First-principles data

Formula; Symmetry; Theory; Theoretical gap between occupied and unoccupied bands at the sampled k-points (may overestimate the band gap, reported as 0 below 0.1 eV) [eV]
Fe2RhO4; Fd-3m, #227; r2SCAN; 0.00